First-principles data

Within WC, monoclinic AlIn5PAs5 (No. 6) (remark: doubtful: it includes the strain energy of another functional's geometry) is found to have an In6PAs5–Al6PAs5 mixing energy (Pm endmembers as reference) of 11.81 meV per atom.